niobium trialuminide (NbAl₃) (space group I4/mmm), D022 structure, uniaxial tension along [001] at a constant hydrostatic pressure of 4 GPa, all other stress components relaxed, stress and strain measured from the hydrostatic state; r²SCAN; strain enthalpy (at 15% tensile strain): 255.5 meV/atom
cobalt aluminide (CoAl) (space group Pm3̄m), [111] tensile test at a constant confining pressure of 8 GPa, other stresses relaxed, stress and strain measured from the hydrostatically compressed state; r²SCAN (remark: run without spin, though a magnetic state lies lower at the highest stress); strain enthalpy (at 1% tensile strain): 1.3 meV/atom; strain enthalpy (at 2.5% tensile strain): 8.3 meV/atom; strain enthalpy (at 5% tensile strain): 31.2 meV/atom; strain enthalpy (at 7.5% tensile strain): 65.4 meV/atom; strain enthalpy (at 10% tensile strain): 108.2 meV/atom; strain enthalpy (at 12.5% tensile strain): 157.3 meV/atom
tungsten carbide (WC) (space group P6̄m2), WC-type, [0001] tension under a constant hydrostatic pressure of 8 GPa, other stress components relaxed, stress and strain relative to the hydrostatic state; r²SCAN (remark: past the first instability in r2SCAN); strain enthalpy (at 15% tensile strain): 528.0 meV/atom; strain enthalpy (at 17.5% tensile strain): 684.6 meV/atom; strain enthalpy (at 20% tensile strain): 850.8 meV/atom; strain enthalpy (at 22.5% tensile strain): 1022.6 meV/atom; strain enthalpy (at 25% tensile strain): 1196.6 meV/atom; strain enthalpy (at 27.5% tensile strain): 1370.8 meV/atom